Formula, Space group, System, Functional, Remark, Result
gas-phase dissociation InMe2(NMe3) → InMe2 + NMe3, -, -, CCSD(T)//ωB97X-D3(BJ), not checked against measurements, bond dissociation energy at 0 K 0.76 eV
amorphous indium zinc oxide with an atomic In:Zn ratio of 1:5, -, "Zn atom (bonded to 4 O; 2.60 Å from the defect) at interstitial H (charge +1; as a hydroxyl; nearest metals Zn at 2.3 Å, Zn at 2.3 Å, Zn at 2.6 Å, Zn at 2.6 Å and Zn at 2.7 Å)", r²SCAN, "not checked against measurements; a learned potential made the glass; without the cell's charged background, about 0.2 eV higher per unit of positive charge; with the core hole its sign may differ", "Zn 1s binding energy shift in the initial-state approximation, relative to the Zn mean in the pristine film -0.03 eV; change in the atom's initial-state Zn 1s binding energy on introducing the defect -0.08 eV"
the reaction Mo(N(CH3)2)4* → Mo(N(CH3)2)3* + N(CH3)2* on Mo(110) precovered with 14.3 Al per nm², -, 1.75 nm² cell, harmonic transition-state theory on optB88-vdW//rev-vdW-DF2, "the same calculation in rev-vdW-DF2 missed its lab check on clean surfaces' barriers; the path may rise further; only an estimate, as no saddle converged; may be too fast, as any rise to the separated fragments isn't counted", lg(k_fwd/s⁻¹) at 200 °C 6.7; lg(k_fwd/s⁻¹) at 300 °C 7.7; lg(k_fwd/s⁻¹) at 400 °C 8.4; log10 of the reactive sticking coefficient at 300 °C -0.6
hexagonal GaN, "P6_3mc, hexagonal", "(10-10) cleavage with H occupying interstitial sites on the fracture plane, WZ structure, 1 H per 2 primitive 2D cells (3.02 per nm²), cell charge q = 0, cut where the layer spacing is 1.84 Å, Ga and N outermost on each face, H on the cleaved face after relaxation", r²SCAN, -, partial charge on hydrogen from Bader analysis 0.39 e; closest H-N contact 1.02 Å; height of hydrogen relative to the outermost substrate atom 0.78 Å; H magnetic moment 0.00 μ_B
reaction of SiBr4 with CH3SH to form SiBr3SCH3 and HBr in the gas phase, -, -, ωB97M-V//ωB97X-D3(BJ), "this method missed its lab check on activation energies; part of the path wasn't followed, so the barrier may be higher", ΔH‡(298 K) relative to separated reactants on the singlet surface 112.6 kJ mol⁻¹
CdTe, -, molybdenum in an interstitial position (Mo_i), r2SCAN+rVV10 with HSE06 band edges, "a lower state may be missing; spin-orbit coupling matters here, and is left out; less sure for a partly filled d or f shell", E(2+/+) - E_VBM 0.64 eV; E_CBM - E(2+/+) 0.93 eV
"amorphous multicomponent oxide with In, Ga and Zn cations in a mole ratio of 2:3:1", -, "O atom (bonded to 2 Ga and 1 Zn; 3.00 Å from the defect) at an O vacancy (charge 0; the missing O was bonded to 2 In, 1 Ga and 1 Zn; nearest metals Zn at 1.4 Å, In at 1.8 Å, In at 2.3 Å, Ga at 2.7 Å and Ga at 3.8 Å)", LAK on r2SCAN geometries, such values missed their lab check; a learned potential made the glass, ¹⁷O quadrupolar coupling constant C_Q 6.16 MHz
ZnSe (space group F-43m) doped with 3.4×10²⁰ cm⁻³ N occupying 1.56% of the Se sublattice, -, "regularly spaced neutral dopants, constrained to the pristine r2SCAN cell, no SO coupling", LAK on r2SCAN geometries, not checked against measurements, hole–dopant scattering potential (rms matrix element × cell volume) for states 0.48 Å⁻¹ apart and 0.13 eV from the band edge 17 eV Å³
(101)-oriented alpha-cristobalite SiO2 with 4.9 Q3 Si-OH surface sites per nm², -, "band of the symmetric Hf-O stretch of OH bonded to two Hf (mixed with the Hf-O stretch of O bonded to two Hf; one mode per cell) at the reacting site after the step Hf-O-H* + Hf(NMe2)4 → Hf-O-Hf(NMe2)3* + HNMe2 (earlier: HfCl4 binds at O-H and loses Cl as HCl, then H2O replaces the grafted group's Cl with OH, releasing HCl (three times)), slab model with a cell area of 1.6 nm²", r2SCAN+rVV10, "the product may have lower forms; less sure, as it couples to atoms that were held", fraction of the band's vibrational character from the assigned motion 47 %
TaSi2, P6222, "free-standing 0.22 nm thick (0001) film, 1 atomic layer, 300 K, current along [11-20]", r²SCAN, "not checked against measurements; the relaxation wasn't fully converged; magnetic here, unlike the bulk, perhaps spuriously; the density wasn't fully converged", Sharvin conductance per width GSh/W at a Fermi-level offset of -0.2 eV 4.47 G₀/nm; Sharvin conductance per width GSh/W at a Fermi-level offset of -0.1 eV 4.46 G₀/nm; Sharvin conductance per width GSh/W at a Fermi-level offset of +0.1 eV 4.66 G₀/nm; Sharvin conductance per width GSh/W at a Fermi-level offset of +0.2 eV 4.38 G₀/nm
vacant N site near the interface of Si3N4 on both polar faces of Al0.25Ga0.75N, -, "1.4 Å into the Al0.25Ga0.75N from interface 1, the metal face, (0001), of Al0.25Ga0.75N against Si3N4, at a site bonded to 4 Ga, Fermi level at the VBM of Al0.25Ga0.75N, against N2 molecules", r²SCAN, one site in one model; not checked against measurements, "formation energy, charge state +3 1.19 eV; formation energy, charge state +2 1.33 eV; formation energy, charge state +1 1.36 eV; formation energy, charge state 0 3.97 eV; formation energy, charge state -1 6.87 eV"
reaction Rh(MeCp)(chd)* + H* → Rh(chd)* + MeCpH* on Rh(211), -, "MeCpH: 1-methylcyclopentadiene, chd: 1,3-cyclohexadiene", harmonic transition-state theory on RPBE//rev-vdW-DF2, "the saddle is only one stage's, and another may be higher; a lower path, on which other bonds change too, may exist; DFT didn't follow the whole path", "log10 of the reverse rate constant in s⁻¹ at 300 °C, per site at unit coverages -13.8"
short-circuited Pt(111)/wurtzite AlN(0001)/Pt(111) capacitor, -, "8 cation planes thick, fcc Pt strained to fit the film, single domain, with 1/3 O added for each outermost cation at its top interface, polarized away from the top interface", PBEsol with a finer k-mesh on r2SCAN+rVV10 geometries, the same calculation in HSE06 missed its lab check; an electrode reconstructed; an interface reacted, φBn at the interface where P points from the electrode into the film 2.83 eV; electron injection barrier at the electrode to which the polarization points 2.96 eV; EF − EV at the interface that the polarisation points away from 1.39 eV; p-type Schottky barrier with polarisation pointing towards the interface 1.27 eV
wurtzite AlN, P63mc, "interstitial Co, charge -1, no free-carrier scattering, 1e20 defects/cm³, averaged over directions", PBEsol (partly with r2SCAN force constants) + T-matrix and Boltzmann transport, "the same calculation in r2SCAN missed its lab check on dopants that give free carriers; the defect's scattering is probably a little low; from a small supercell, whose images affect the defect strongly", 200 K lattice thermal conductivity 177 W/(m·K); 400 K lattice thermal conductivity 98.7 W/(m·K); 600 K lattice thermal conductivity 71.4 W/(m·K)
m-ZrO2, -, "niobium on the zirconium site neighboring fluorine on the oxygen site (Nb_Zr–F_O), charge +1, spin 1/2, on the O site with 3 Zr at a mean 2.09 Å, about C1 symmetry, nucleus: Zr with 7 O at 2.05 to 2.29 Å, 3.37 Å from the atom with the most spin", DD-PBE0 on HSE06 geometries, -, ∫(ρ↑ − ρ↓) dV over the atom's Voronoi cell 0.002 electrons
cubic ordered Ga0.75Al0.25P, "P-43m, cubic", "zinc on the gallium site (Zn_Ga), ordered alloy", DD-RSH-CAM + a hydrogenic model with r2SCAN's band mass, this method missed its lab check, E(0/-) - E_VBM 0.08 eV; E_CBM - E(0/-) 2.30 eV